First-principles data

## Ba2MgIrO6 in Fm-3m
MACE-MPA-0 (machine-learned potential) results
remark: not the ground state
energy of formation: -2.19 eV per atom

## Zr2LiScO6 in I-42m, #121
optB88-vdW results
remark: doubtful: it includes the strain energy of another functional's geometry
energy of formation: -3.36 eV per atom